Computed values

At the GGA-PBE level, a wurtzite zinc sulfide(10-10) slab (P6<sub>3</sub>mc) (13.1 Å thick) shows an ionization potential (IP) of 5.96 eV. In the lab, ZnS (phase not stated) shows an ionisation energy of 7.5 eV.
At the PBE+D3(BJ) level, an atomically thin sheet of platinum disulfide (PtS<sub>2</sub>) (P-3m1) (4 ML) shows an ionization potential (IP) of 5.30 eV.
According to PBE+D3, an atomically thin sheet of SnZnSe<sub>2</sub> (R3m) (1-layer) (remark: doubtful) has an ionization potential (IP) of 6.24 eV.
At the LAK level, a (0001) slab of lutetium oxyfluoride (LuOF) (R-3m) (6.2 Å thick) shows an ionization potential (IP) of 6.84 eV.
At the HSE03 level, the (110) surface of zinc-blende GaAs (F-43m) (6.0 Å film) shows an ionization potential (IP) of 5.28 eV. In the lab, it shows an ionisation energy of 5.47 eV ((110) face, 300 K, photoelectric threshold).
At the GGA-PBEsol level, a CaMgF<sub>4</sub>(010) slab (Cmmm) (14.3 Å thick) shows an ionization potential (IP) of 8.29 eV.
According to HSE06@PBE, the (100) surface of YTaO4 (P21) (10.3 Å film) has an ionization potential (IP) of 7.94 eV.
At the r²SCAN level, a (10-10) slab of lithium nitride (Li<sub>3</sub>N) (P6/mmm) (15.6 Å thick) shows an ionization potential (IP) of 2.81 eV.
At the GGA-PBEsol level, an atomically thin sheet of Sn<sub>3</sub>H (H → F in the outermost H layer) (remark: doubtful: the k-points may have missed a band edge, or a crossing of bands) shows an ionization potential (IP) of 6.89 eV.
At the r²SCAN level, Bi incorporated on the Sb sublattice (BiSb) (site 1 of 2) in a sheet of GST124 (GeSb<sub>2</sub>Te<sub>4</sub>) (1-in-8 replacement) (remark: doubtful) shows an ionization potential (IP) of 4.65 eV.
At the GGA-PBE level, a BeGePAs(11-20) slab (R3m) (3.8 Å thick) shows an ionization potential (IP) of 5.56 eV.
At the LDA level, an atomically thin sheet of zinc chloride (ZnCl<sub>2</sub>) (R-3m) (4 ML) shows an ionization potential (IP) of 7.97 eV.
At the HSE level, an In<sub>2</sub>GaP<sub>2</sub>Sb(11-20) slab (P3m1) (4.3 Å thick) shows an ionization potential (IP) of 5.66 eV.
At the PBE+D3(BJ) level, an atomically thin sheet of W<sub>3</sub>S<sub>4</sub>Se<sub>2</sub> (Cm) (2 ML) (remark: doubtful) shows an ionization potential (IP) of 5.57 eV.
According to GGA-PBE, a (11-20) film of LaLuO3 (about 8 Å thick (on the ordered crystal's own axes), with Sc for the outermost La) has an ionization potential (IP) of 4.91 eV.
At the GGA-PBE level, a (10-10) film of SiO2 (about 7 Å thick, with Se for the outermost O) shows an ionization potential (IP) of 6.08 eV.